GGA-PBE gives ordered InP$_{0.5}$As$_{0.5}$ [R3m] (-2.4% biaxial strain in the (11-20) plane) an average volume per atom of 27 Å^3/atom.